DFT results

## Au3TaTe4 (space group P-43m, cubic)
r²SCAN+rVV10 results
bulk modulus: 32 GPa

## Ca2ZnRuO6 (space group C2/m, monoclinic)
r2SCAN results
elastic constant (C44): 36.5 GPa
elastic constant (C55): 55.6 GPa
elastic constant (C66): 26.1 GPa
elastic constant (C15): -14.1 GPa
elastic constant (C25): -0.4 GPa
elastic constant (C35): -25.0 GPa

## Au4SnSb (space group F-43m, cubic)
r2SCAN results
electrons per atom (filled shells, Sb 5s): 1.9
band centre from the Fermi level (filled shells, Sb 5s): -8.86 eV
electrons per atom (filled shells, Sb 5p): 3.3
band centre from the Fermi level (filled shells, Sb 5p): -3.17 eV

## Tm6CoBi2 (space group P-62m, hexagonal)
r²SCAN+rVV10 results
field gradient Vzz (Co): 3.23 ×10²¹ V/m²
field gradient's asymmetry (Co): 0.00
quadrupole coupling size (Co): 32.8 MHz
highest NQR line (Co): 7.03 MHz
field gradient Vzz (Bi): -6.31 ×10²¹ V/m²
field gradient's asymmetry (Bi): 0.00

## VRu6Ga5 (space group Immm, orthorhombic)
r2SCAN results
absorption of a small sphere in water (400 to 700 nm): 11 μm²/μm³
absorption of a small sphere in water (700 to 1350 nm): 6.1 μm²/μm³

## Ag2SnF7 (space group C2/c, monoclinic)
r2SCAN results
electron density of states mass: 6.1 m_e
effective density of conduction states at 300 K: 3.8e+20 per cm³
distance to the next conduction band of its spin: 0.00 eV
distance to the conduction bottom of the other spin: 2.11 eV
hole mass: 4.0 m_e
hole density of states mass: 6.6 m_e

## In2Rh3O8 (space group C2/m, monoclinic)
r2SCAN results
elastic constant (C11): 288 GPa
elastic constant (C12): 129 GPa
elastic constant (C13): 151 GPa
elastic constant (C22): 283 GPa
elastic constant (C23): 122 GPa
elastic constant (C33): 208 GPa

## Zr3TiN (space group C2/m, monoclinic)
r2SCAN results
density: 6.04 g/cm³